r2SCAN predicts that a (0001)-oriented surface of hexagonal-diamond Ge in P6_3/mmc, #194 (6.6 Å layer with hydrogen surface passivation) has a film thickness t between the outermost non-hydrogen atom centers of 4.036 Å and a closest contact distance among atoms other than hydrogen of 2.438 Å. PBEsol predicts that a (11-20)-oriented surface of ordered Si0.5Ge0.5 in R-3m, #166 (5.9 Å layer with hydrogen surface passivation) has a film thickness t between the outermost non-hydrogen atom centers of 3.959 Å and a closest contact distance among atoms other than hydrogen of 2.350 Å.